Computed values

At the HSE12s level, a (001)-oriented surface of CaSnF6 (Fm-3m) (film 4.2 angstroms in thickness) shows an ionization potential of 11.16 eV.
At the r2SCAN level, a (11-20)-oriented surface of ScBN2 (P3m1) (film 4.6 angstroms in thickness) shows an ionization potential of 3.28 eV.
According to HISS, a sheet of IrSF (P3m1) (1 layer) (remark: doubtful) has an ionization potential of 7.20 eV.
According to MGGAC, a (11-20)-oriented surface of NaAcPo2 (R-3m) (film 9.6 angstroms in thickness) has an ionization potential of 4.78 eV.